DFT results

NbPtAu (Cmcm), (001) surface, 6.9 Å film; r²SCAN; surface energy σ: 1.97 J m-2